colquiriite-type lithium strontium hexafluoroaluminate / revPBE / calculated band gap: 7.38 eV [experiment: optical gap 10.4 eV (optical absorption edge)]
1T-platinum disulphide / hybrid DFT (HSE06) (remark: it relaxed far from the starting structure; the highest of several in any direction) / LO phonon at Γ: 350 cm⁻¹